DFT results

At the r2SCAN meta-GGA level, tetragonal ZnAl₂GeN₄ in I-42m, #121 shows a ρ of 4.74 g cm⁻³ and a cohesive energy of 4.94 eV atom⁻¹. At the r2SCAN meta-GGA level, orthorhombic LiNi₅Sn₃ in Cmcm, #63 shows a ρ of 8.81 g cm⁻³, a decomposition energy (negative if stable) of 115 meV/atom, a cohesive energy of 3.96 eV atom⁻¹ and an electronic density of states at the Fermi level N(E_F) of 0.42 per eV per atom. According to r2SCAN meta-GGA, Cr3SnC6SbTe2 in P21/m has a ρ of 4.95 g cm⁻³, a decomposition energy (negative if stable) of 65 meV/atom, a cohesive energy of 5.20 eV atom⁻¹ and an electronic density of states at the Fermi level N(E_F) of 0.25 per eV per atom. At the r2SCAN meta-GGA level, rhombohedral HfCdB in R-3m, #166 shows a ρ of 10.64 g cm⁻³, a decomposition energy (negative if stable) of -11 meV/atom, a cohesive energy of 5.14 eV atom⁻¹ and an electronic density of states at the Fermi level N(E_F) of 0.30 per eV per atom. According to r2SCAN meta-GGA, tetragonal Mo₂CdB₂ in I-4m2, #119 has a ρ of 8.69 g cm⁻³, a cohesive energy of 5.27 eV atom⁻¹ and an electronic density of states at the Fermi level N(E_F) of 0.32 per eV per atom. According to rev-vdW-DF2, Nb2Au in P4/nmm has a ρ of 11.96 g cm⁻³, a decomposition energy (negative if stable) of 32 meV/atom and an electronic density of states at the Fermi level N(E_F) of 0.86 per eV per atom. According to r²SCAN+rVV10, tetragonal CoCuZn₂Sb₂ in I-42d, #122 has a ρ of 7.99 g cm⁻³, a decomposition energy (negative if stable) of 98 meV/atom, a cohesive energy of 3.05 eV atom⁻¹ and an electronic density of states at the Fermi level N(E_F) of 0.44 per eV per atom. At the HSE06 hybrid DFT level, NbCu2Au15In2 in C2/m shows a ρ of 16.32 g cm⁻³ and a decomposition energy (negative if stable) of 7 meV/atom.